DFT results

Formula & Space group & Method & Remark & ω$_{max}$(Γ) [cm^-1] \\
\hline
Sn$_{2}$PbSi & R3m, No. 160 & PBE & without LO-TO splitting & 279 \\